DFT-PBE gives orthorhombic SrNiGe (Pnma, orthorhombic) a ΔH_f of -0.52 eV/atom.
r2SCAN+D3 predicts that orthorhombic BiCdS2Cl (Pnma, orthorhombic) has a ΔH_f of -0.84 eV/atom.
DFT-r2SCAN gives tetragonal Li5EuPbSn (P4/mmm, tetragonal) a ΔH_f of -0.47 eV/atom.
DFT-r2SCAN predicts that orthorhombic Eu2SiO4 (Fddd, orthorhombic) has a ΔH_f of -3.19 eV/atom.